Computed values

Q: What does DFT (PBEsol) give for perovskite CaTiO3 with 1 Ti replaced by Sn in a supercell of 8 formula units (P1, zero stress) (remark: not checked against measurements)?
A: The softest optical mode frequency at Γ (40 atoms per cell, LO-TO splitting not included) is 74 cm^-1 and the highest zone-centre optical phonon frequency in the 40-atom cell without LO-TO splitting is 786 cm^-1.